{"formula": "Mg3ZnSe4", "sg": "P-43m", "case": "Se vacancy", "xc": "r²SCAN+rVV10 with HSE06 band edges", "remark": "further charges may be stable", "E_ZPL (hole capture, initial charge 0) [eV]": 1.75, "relaxation energy for hole capture in charge state 0 [eV]": 1.33, "average phonon energy ⟨ħω⟩ for hole trapping at a defect of charge 0 [meV]": 18, "lower-bound Huang-Rhys factor for capture of a hole by the defect with charge 0": 72.2, "classical nonradiative hole-trapping barrier (defect charge 0 before capture) [eV]": 0.03}
{"formula": "L-SbOF", "case": "F(i)", "xc": "DFT-HSE06", "transition level ε(-/+) measured from the VBM [eV]": 1.40, "transition level ε(-/+) measured down from the CBM [eV]": 2.78}
{"formula": "Ir1−xPdx (x = 0.746)", "sg": "Fm-3m, #225", "case": "disordered solid solution", "xc": "DFT-r2SCAN", "mean separation between nearest-neighbor iridium atoms [Å]": 2.68, "average Ir–Pd nearest-neighbor distance [Å]": 2.75, "mean separation between nearest-neighbor palladium atoms [Å]": 2.76}
{"formula": "Cs2KRh(CN)6", "sg": "P21/c, #14", "case": "(010) surface, N-terminated, with CN and C beneath, from the bulk band edges", "xc": "DFT-HSE06", "E_vac − E_VBM [eV]": 8.7}
{"formula": "zircon (ZrSiO4)", "xc": "r²SCAN with HSE06 band edges", "remark": "only lower bounds", "p-type Fermi-level pinning energy relative to the valence band maximum [eV]": 0.93, "n-type pinning energy below the conduction band minimum [eV]": 0.28}
{"formula": "CuIn2PS2", "sg": "I-4m2, #119", "case": "Mg(In)", "xc": "r²SCAN with HSE06 band edges", "transition level ε(-/0) measured from the VBM [eV]": 0.05, "transition level ε(-/0) measured down from the CBM [eV]": 0.93}
{"formula": "ordered CuGa0.5Al0.5Se2", "sg": "I-42m, #121", "case": "V(Cu)", "xc": "DFT-HSE06", "transition level ε(-/0) measured from the VBM [eV]": 0.08, "transition level ε(-/0) measured down from the CBM [eV]": 1.29}
{"formula": "zircon-type HfSiO4", "case": "P(Si)–F(O)", "xc": "DFT-HSE06", "complex binding energy for (F(O)-P(Si))^2+ formed from F(O)^+ + P(Si)^+ (positive means attraction) [eV]": -1.22}
{"formula": "P2S7", "sg": "P21/c", "case": "interstitial H", "xc": "r²SCAN+rVV10 with HSE06 band edges", "emission linewidth at room temperature for hole capture by the 0 charge state [eV]": 0.58}
{"formula": "SrAs3", "sg": "C2/m, #12", "case": "(001) surface, Sr-terminated, with As beneath", "xc": "r²SCAN+rVV10", "outward displacement of the outermost Sr atoms relative to the slab centre [Å]": -0.32}
{"formula": "LuYO3", "sg": "C2", "case": "(11-1) surface, ending in LuO3 over Lu2YO3, from the bulk band edges", "xc": "DFT-r2SCAN", "CBM depth below vacuum [eV]": 0.8}
{"formula": "Sr2GaNbO6", "sg": "I4/m, #87", "case": "H(i), in the growth that favours it most", "xc": "r²SCAN with HSE06 band edges", "E_form (E_F at midgap) [eV]": 1.16}
{"formula": "pseudocubic Si3P4", "sg": "P-43m", "case": "Al on Si's site", "xc": "r²SCAN with HSE06 band edges", "transition level ε(-/0) measured from the VBM [eV]": 0.04, "transition level ε(-/0) measured down from the CBM [eV]": 0.98}
{"formula": "kieserite-type ZnSeO4·H2O", "case": "(010) surface, terminated by 2 O, with 2 H beneath", "xc": "DFT-r2SCAN", "surface energy per unit area [J m⁻²]": 0.5}
{"formula": "Cu(BF4)2", "sg": "C2/m, #12", "case": "(100) surface, F-terminated, with B, F and 2 F beneath", "xc": "r²SCAN+rVV10", "directionally averaged tensile surface stress [N/m]": 0.2}
{"formula": "Cu2Cd0.5Zn0.5GeS4", "sg": "Pmn21, #31", "case": "disordered solid solution", "xc": "DFT-r2SCAN", "average Cd–S nearest-neighbor distance [Å]": 2.54, "average Zn–S nearest-neighbor distance [Å]": 2.36}
{"formula": "Ca2PdPtSn4", "sg": "Amm2, #38", "case": "(010) surface, Ca2PdPtSn4-terminated, with Ca2PdPtSn4 beneath", "xc": "DFT-r2SCAN", "outward displacement of the outermost Ca atoms relative to the slab centre [Å]": -0.03, "outward displacement of the outermost Pd atoms relative to the slab centre [Å]": -0.19, "outward displacement of the outermost Pt atoms relative to the slab centre [Å]": -0.26, "outward displacement of the outermost Sn atoms relative to the slab centre [Å]": 0.18}
{"formula": "Ta2P", "sg": "Pnnm, #58", "case": "(010) surface, Ta-terminated, with TaP beneath", "xc": "DFT-r2SCAN", "outward displacement of the outermost Ta atoms relative to the slab centre [Å]": -0.31}
{"formula": "Rb3GePSe7", "sg": "P-1", "case": "Ge vacancy", "xc": "r²SCAN+rVV10 with HSE06 band edges", "remark": "further charges may be stable", "transition level ε(2-/0) measured from the VBM [eV]": 1.48, "transition level ε(2-/0) measured down from the CBM [eV]": 1.02}
{"formula": "BaLa2PdO5", "sg": "P4/mbm, #127", "case": "N(O), site 8k at 0.36 0.86 0.24", "xc": "r²SCAN with HSE06 band edges", "transition level ε(-/0) measured from the VBM [eV]": 1.84, "transition level ε(-/0) measured down from the CBM [eV]": 2.43}
{"formula": "zincblende InP", "case": "helium interstitial migration, q = 0", "xc": "RPA+ on r²SCAN's orbitals", "migration energy for three-dimensional diffusion [eV]": 0.54}
{"formula": "CuCoMnTe3", "sg": "P21/m, #11", "xc": "r²SCAN+rVV10", "E_exfol [meV Å⁻²]": 21.1, "E_exfoliation [meV/atom]": 73, "density of states D(E_F) of the free-standing layer [per eV per atom]": 0.29, "monolayer work function [eV]": 4.90, "monolayer total magnetic moment [μB per formula unit]": 1.63}
{"formula": "Ag5InF8", "sg": "C2/m, #12", "case": "(001) surface, terminated by a half-occupied layer of Ag, with F beneath, from the bulk band edges", "xc": "DFT-HSE06", "CBM depth below vacuum [eV]": 5.2}
{"formula": "YBi12O20", "sg": "I23, #197", "case": "(100) surface, terminated by 2 O, with 2 Bi beneath", "xc": "DFT-r2SCAN", "electron work function [eV]": 5.1}